Computed values

orthorhombic magnesium iridium oxide MgIrO4 (Pnc2) by r2SCAN -> rms atomic displacement of magnesium per Cartesian direction at 298 K 0.072 Å, rms atomic displacement of iridium per Cartesian direction at 298 K 0.049 Å, rms atomic displacement of oxygen per Cartesian direction at 298 K 0.071 Å
orthorhombic magnesium boride MgB4 (Pnma), V_{B} center, Wyckoff position 8d at (0.13, 0.06, 0.44) by DD-RSH-CAM (remark: further charges may be stable) -> double acceptor level (-1/-2) above E_v 0.33 eV, double acceptor level (-1/-2) below E_c 0.36 eV, triple acceptor level (-2/-3) above E_v 0.63 eV, triple acceptor level (-2/-3) below E_c 0.06 eV
orthorhombic ordered Mg0.5Hg0.5S (Pna21) by r2SCAN -> root mean square displacement (RMSD) of S along the crystallographic a axis at 298 K 0.120 Å, r.m.s. amplitude of vibration of sulfur parallel to the b axis at 298 K 0.120 Å, rms thermal displacement of S atoms parallel to c at 298 K 0.120 Å
tetragonal Y-Ir-Zn compound Y3Ir2Zn (P4/mmm) by r2SCAN -> electric field gradient V_zz at Ir -4.63 ×10²¹ V/m², EFG asymmetry (Ir) 0.00, Ir NQCC (absolute value) 91.4 MHz, highest zero-field quadrupole resonance frequency of the Ir nuclei 45.7 MHz